PBEsol ΔSCF on r2SCAN+rVV10 geometries predicts that an N atom (in C12H33N4Zr; bonded to 2 C and Zr; one of 3 alike) of reacted Zr(NEtMe)4 (turned into C12H33N4Zr (with H from the slab, on O)) on SiO2(0001) (α-quartz, 9.7 geminal silanols/nm²) (adsorbed at an areal density of 0.70/nm²) (remark: its lab check passed, but had no case like this; other products may be lower) has a core-level N 1s binding energy (from the vacuum level of the adsorbate-free surface, calibrated to one measured line) of 402.77 eV.
r2SCAN ΔSCF on r2SCAN+rVV10 geometries gives a surface N atom (bonded to H and Si, and to Ta of the adsorbate; 1.1 Å below the adsorbate-free surface's top heavy atom) beside intact adsorbed TaCl5 on amorphous Si3N4 surface with 4.3 NH2 and 4.3 NH groups per nm² (adsorbed at an areal density of 0.86/nm²) (remark: its lab check passed, but had no case like this; one small patch, and a learned potential made the glass; the surface is metastable, as it has a lower form; a bond of the surface opens) a core-level N 1s binding energy (from the vacuum level of the adsorbate-free surface, calibrated to one measured line) of 401.18 eV, a core-level N 1s binding-energy shift (relative to the substrate's own line) of 0.16 eV, an initial-state part of the N 1s shift (relative to the substrate's own line) of 0.38 eV and a final-state (screening) part of the N 1s shift (relative to the substrate's own line) of -0.22 eV.